{"compound": "[TeO2(C2H4NO2)(OH)3]²⁻(aq)", "system": "octahedral, singlet, ligand bound by 1 amine N; ligand, in any protonation state: glycinate", "method": "B3LYP-D4/C-PCM with 12 explicit outer waters", "mean coordination bond length ⟨Te–N(amine)⟩ [Å]": 2.319, "average Te–O distance to the oxo ligands [Å]": 1.886, "mean bond length ⟨Te–OH⟩ [Å]": 1.995, "number of hydrogen bonds donated to outer-sphere water molecules": 3, "hydrogen-bond number NHB (donor: outer waters, acceptor: solute)": 9}